Task: estimate the r²SCAN result for InPd2Ti2(201) surface in P4/mbm, No. 127.
Answer: work function 4.12 eV

Q: What does r2SCAN+rVV10 give for Bi3Fe(103) surface in Pnma, No. 62?
A: The work function is 3.96 eV.

Task: estimate the r²SCAN result for Al3Ni4Mn2(110) surface in I4/mmm, No. 139.
Answer: work function 4.62 eV

Q: What does r²SCAN give for IrMgY4Si2(411) surface in I4/mcm, No. 140?
A: The work function is 3.37 eV.

Task: estimate the r2SCAN+rVV10 result for the (001) surface of MgB2C2 in Cmce.
Answer: work function 3.80 eV

Q: What does r²SCAN give for Pd15Ni2Sr7(0001) surface in P-3m1, No. 164?
A: The work function is 2.48 eV.

Task: estimate the r²SCAN result for Bi2Ti2Ba(105) surface in I4/mmm, No. 139.
Answer: work function 3.20 eV

Q: What does r²SCAN give for the (110) surface of MnSi in P4/mmm?
A: The work function is 4.26 eV.

Task: estimate the r²SCAN result for ZnRe3Zr2(0001) surface in R-3m, No. 166.
Answer: work function 3.59 eV

Task: estimate the PBEsol result for the (0001) surface of V2Mn2C3 in R-3m.
Answer: work function 4.72 eV

Task: estimate the r²SCAN result for NiFe(001) surface in Pmma, No. 51.
Answer: work function 4.60 eV

Task: estimate the r²SCAN result for the (101) surface of Co2GeSi in P21 (no spin).
Answer: work function 4.94 eV